Computed values

At the revPBE level, K10N3I in P-6m2 (+2.4% uniaxial strain along [0001]) shows a ΔE vs. the undeformed cell of 1.367 meV/atom and a σ (uniaxial, tension positive) of 0.452 GPa. At the LDA level, GaAlP2 in P-4m2 (+2% biaxial strain in the (001) plane, other dimensions held) shows a ΔE vs. the undeformed cell of 9.562 meV/atom and a mean in-plane normal stress in the tension-positive convention of 3.651 GPa. According to RPBE, Nb₂AsP in Imm2 (+2% equibiaxial strain in (001)) has a ΔE vs. the undeformed cell of 12.92 meV/atom and a mean in-plane normal stress in the tension-positive convention of 5.923 GPa. According to PET-MAD-S 1.6 (machine-learned potential), Sr2Y2CP2 in P-6m2 (+3% uniaxial strain along [1-100]) has a ΔE vs. the undeformed cell of 5.278 meV/atom and a σ (uniaxial, tension positive) of 2.113 GPa. At the PET-OMAD-S (machine-learned potential) level, AlGaAsSb in P3m1 (+1% equibiaxial strain in (0001)) shows a ΔE vs. the undeformed cell of 1.924 meV/atom and a mean in-plane normal stress in the tension-positive convention of 1.197 GPa. According to rigid-ion Morse (force field), SnMg₂GeO₆ in R3 (uniaxial [112̄0] strain of +2%) has a ΔE vs. the undeformed cell of 3.411 meV/atom and a σ (uniaxial, tension positive) of 5.085 GPa. At the PET-OMat-S (machine-learned potential) level, FeSi₂ in P4/mmm (+1.5% [100] uniaxial strain, lateral dimensions fixed) shows a ΔE vs. the undeformed cell of 2.545 meV/atom and a σ (uniaxial, tension positive) of 4.277 GPa. According to SevenNet-l3i5 (machine-learned potential), NbTa₃O₁₀ in Amm2 (+1.6% equibiaxial strain in (001)) has a ΔE vs. the undeformed cell of 4.768 meV/atom and a mean in-plane normal stress in the tension-positive convention of 2.663 GPa. At the PBE level, Pb2CdAs2 in Cmc21 (+3% shear strain between [100] and [001]) shows a ΔE vs. the undeformed cell of 0.908 meV/atom and a shear stress σ_s of 0.353 GPa. According to EAM (force field), Al₆MoTi in P4/mmm (uniaxial [001] strain of -1%) (remark: doubtful: it relaxed to a cell whose proportions differ from the given one's by over 8%) has a ΔE vs. the undeformed cell of 0.204 meV/atom and a σ (uniaxial, tension positive) of -0.404 GPa. According to PET-MAD-S 1.6 (machine-learned potential), Sn₃SiGe₄ in P3m1 (uniaxial [0001] strain of +3%) has a ΔE vs. the undeformed cell of 7.057 meV/atom and a σ (uniaxial, tension positive) of 2.751 GPa. At the PBEsol level, SnTi₂CdO₆ in R3 (+5.4% shear deformation between [0001] and [112̄0]) shows a ΔE vs. the undeformed cell of 3.520 meV/atom and a shear stress σ_s of 1.646 GPa. At the SevenNet-0 (machine-learned potential) level, MgB2TiO6 in R-3 (-0.8% biaxial strain in the (11-20) plane) shows a ΔE vs. the undeformed cell of 0.973 meV/atom and a mean in-plane normal stress in the tension-positive convention of -2.116 GPa. At the LDA level, Ge₂STe in Cm (-1.5% equibiaxial strain in (100)) shows a ΔE vs. the undeformed cell of 3.603 meV/atom and a mean in-plane normal stress in the tension-positive convention of -1.706 GPa. At the LDA level, CuHFCl in R3m (-1% equibiaxial strain in (0001)) shows a ΔE vs. the undeformed cell of 0.947 meV/atom and a mean in-plane normal stress in the tension-positive convention of -0.992 GPa. According to PET-OMat-S (machine-learned potential), Li4MnCo3O8 in R-3m (-2% biaxial strain in the (0001) plane) has a ΔE vs. the undeformed cell of 7.704 meV/atom and a mean in-plane normal stress in the tension-positive convention of -7.599 GPa.